DFT results

- Zr2Fe2In (Cmmm), double counting: fixed, bands: r2scan, kelvin: 600: r2SCAN+DMFT at 600 K with a fixed double counting, paramagnetic paramagnetic DMFT band gap 0.0 eV, maximum persistent local moment μ_loc (one Cartesian component, paramagnetic DMFT) 0.57 Bohr magnetons, largest single-axis instantaneous local moment from dynamical mean-field theory 1.81 Bohr magnetons